Computed values

## AuBa2I3 (P2_1/m, No. 11)
HSE06 results
theoretical Eg^dir: 2.01 eV
theoretical E_gap with SO coupling: 1.97 eV

## LiNaS3Te (P2_1/c, No. 14)
HSE06 results
theoretical Eg^dir: 2.29 eV
theoretical E_gap with SO coupling: 2.26 eV

## AlBa2BiS4Se (Pnma, No. 62)
HSE06 results
theoretical Eg^dir: 3.20 eV
theoretical E_gap with SO coupling: 2.69 eV

## AgI12NaSc6 (R-3, No. 148)
HSE06 results
theoretical Eg^dir: 0.91 eV

## Na3Li(C2O4)2 (P1)
HSE06 results
theoretical Eg^dir: 5.15 eV

## Si4O7Te (P-3m1)
HSE06 results
theoretical Eg^dir: 4.52 eV

## Br2SiY2 (P-3m1, No. 164)
HSE06 results
theoretical Eg^dir: 0.86 eV
theoretical E_gap with SO coupling: 0.36 eV

## BeO9Si4 (P-1, No. 2)
HSE06 results
theoretical Eg^dir: 7.72 eV
density ρ: 2.34 g/cm³
formation energy ΔEcp relative to the most competing phases: 26 meV atom⁻¹